Task: estimate the r2SCAN+rVV10 result for monoclinic (P21/c) Hf0.5Zr0.5O2 with Ti on 6.25% of the cation sites (clamped to the polar phase's (111) plane at +3% biaxial strain, in its own lowest orientation, one quasi-random Hf15Zr15Ti2O64 cell).
Answer: mean Bader net atomic charge on titanium 2.35 e, mean Bader net atomic charge on hafnium 2.72 e, mean Bader net atomic charge on zirconium 2.68 e and mean Bader net atomic charge on oxygen -1.34 e